DFT results

Within HSE06 on r²SCAN geometries, Si3Ge (P-4m2) doped with cadmium to 7.5×10²⁰ cm⁻³ (2.08% of the silicon sites) (ordered alloy, periodic array of neutral dopants, site beside 2 Si and 2 Ge, at the undoped r2SCAN lattice, site symmetry mm2, no spin-orbit coupling) (remark: not checked against measurements; another form is close in energy, and other methods may prefer it; one dopant per cell can't show mixed charge states) is found to have a number of free holes per dopant atom of 2.
Within HSE06+D3(BJ)//r²SCAN+rVV10, a 4-atom In cluster on bare wurtzite ZnO(10-10) (lowest form found, unreacted with the surface) (remark: the same calculation in r2SCAN+rVV10 missed its lab check) is found to have a per-atom atomization energy of the supported cluster, to free atoms and the bare surface of 2.35 eV and a reaction energy for dissociation into adsorbed fragments of 2 and 2 atoms of 0.90 eV.
Within r²SCAN+rVV10, Hf0.5Zr0.5O2 (polar orthorhombic Pca2₁) doped with Y on 12.5% of the cation sublattice and charge-balanced by vacancies on 3.12% of O sites (clamped to the polar phase's (001) plane at -2% biaxial strain, in its own lowest orientation, one quasi-random Hf14Zr14Y4O62 cell) (remark: not checked against measurements) is found to have a calculated energy gap (counting any defect levels) of 4.21 eV.
Within HISS, interstitial nitrogen near the interface of SiO2 on Si3N4 (1.2 Å into the amorphous SiO2 from interface 1, bonded to 1 N at charge +3, bonded to 3 Si at charge -3) (remark: one site in one model; the defect moves or rebonds away from this site; its depth differs with its charge; the same calculation in HSE06 missed its lab check) is found to have an effective correlation energy U for defect charge q = 0 of 1.05 eV.
Within harmonic transition-state theory on optB88-vdW//rev-vdW-DF2, the reaction CH2CH* → CH2* + CH* on Sc/Si-terminated ScSi(010) (axes c < a < b) (remark: the same calculation in rev-vdW-DF2 missed its lab check on barriers) is found to have a log10 of the forward rate constant in s⁻¹ at 200 °C of -4.0, a log10 of the forward rate constant in s⁻¹ at 300 °C of -1.0, a log10 of the forward rate constant in s⁻¹ at 400 °C of 1.0 and a base-10 logarithm of the per-site reverse rate constant in s⁻¹ at 300 °C and unit coverages of 2.8.
Within LAK on r²SCAN geometries, a Zn atom (bonded to 5 O; to 6 O without the defect; 2.33 Å from the defect) at an O vacancy (charge 0; the missing O was bonded to 4 Zn; nearest metals Zn at 1.4 Å, Zn at 1.6 Å, Zn at 1.7 Å, Zn at 2.3 Å and Zn at 3.1 Å) in non-crystalline In-Zn oxide of metal composition In:Zn = 1:2 (remark: such values missed their lab check; a learned potential made the glass; the sign means little, as η is near 1) is found to have a ⁶⁷Zn quadrupolar coupling constant C_Q of -15.5 MHz.
One impact of a neutral 25 eV F atom on fluorinated monoclinic HfO2(-111) with 18.3 × 10¹⁴ F atoms/cm² (incident along the normal, aimed at a point 0.1 Å from the highest Hf atom, on a line that passes 0.54 Å from F 1.8 Å above the top and 0.10 Å from Hf at the top, slab at 0 K, at the moment of the greatest force on the projectile) was studied in r2SCAN (remark: not checked against measurements; one trajectory, not a mean), where its E_pot − E_pot(slab at rest, projectile at ∞) equals 10.65 eV.
Within r²SCAN+rVV10, ZnO in the NaCl (B1) structure containing 16.7% sodium and 16.7% yttrium on the metal sites (stress-free, one quasi-random Zn32Na8Y8O48 cell) is found to have a mean net Bader charge of Zn of 1.30 e, a mean net Bader charge of Y of 2.16 e, a mean net Bader charge of Na of 0.85 e and a mean net Bader charge of O of -1.37 e.
Within r2SCAN, an O atom (bonded to 3 Ga; to 4 Ga without the defect; 2.21 Å from the defect) at an O vacancy holding one H (charge +1; as H on metal; the missing O was bonded to 3 Ga; nearest metals Ga at 1.9 Å, Ga at 2.2 Å, Ga at 2.5 Å, Ga at 3.4 Å and Ga at 3.4 Å) in non-crystalline In-Ga oxide of metal composition In:Ga = 1:5 (remark: not checked against measurements; a learned potential made the glass; includes a lasting rearrangement of the glass; without the cell's charged background, about 0.2 eV higher per unit of positive charge; with the core hole its sign may differ) is found to have an initial-state chemical shift of the O 1s binding energy from its mean in the defect-free film of 0.86 eV and an O 1s BE shift (initial state only, same atom, defective minus pristine) of 0.60 eV.
Au on Ga's site at the perfect screw dislocation in GaAs (F-43m) (Burgers vector 1/2⟨110⟩, line along ⟨110⟩, core structure: glide set, reconstructed with a double period, one defect per 16.0 Å of line) was studied in r2SCAN (remark: this method missed its lab check in Si), where its defect–dislocation binding energy at midgap EF, q = 0 at the core and q = -1 in the bulk, positive for attraction equals 1.10 eV, its binding energy to the dislocation in charge state 0 (positive = attractive) equals 1.30 eV, its binding energy to the dislocation in charge state -1 (positive = attractive) equals 1.04 eV and its binding energy to the dislocation in charge state -2 (positive = attractive) equals 0.69 eV.
A Sn_Zn center in ZnTe (neutral, Sn relaxed off the site, like an interstitial beside a vacancy) was studied in PBEsol (partly with r²SCAN force constants) + T-matrix and Boltzmann transport (remark: the same calculation in r2SCAN missed its lab check), where its κ_lat(300 K) at a defect concentration of 1×10¹⁷ cm⁻³ equals 21.5 W/mK, its κph (T = 300 K, n_def = 1 × 10¹⁸ cm⁻³) equals 20.8 W/mK, its 300 K lattice thermal conductivity at a defect density of 1E19 cm-3 equals 16.5 W/mK, its phonon thermal conductivity at 300 K and a defect density of 1 × 10²⁰ cm⁻³ equals 8.11 W/mK and its kL (300 K, defect conc. 1e21 cm⁻³) equals 2.97 W/mK.
Within r²SCAN on HSE06 geometries, the (Sc_Al + v_Al) complex in AlN (charge -1, spin 1, about Cs symmetry, nucleus: N with 4 Al at 1.89 to 1.90 Å, 2.91 Å from the atom with the most spin, mean of 2 alike) (remark: in a test radical the isotropic part was over 25% off the all-electron value) is found to have a ¹⁴N Fermi contact hyperfine constant of 2.09 MHz and a ¹⁴N dipolar HFCC A_dip (A∥ = A_iso + 2A_dip) of 1.00 MHz.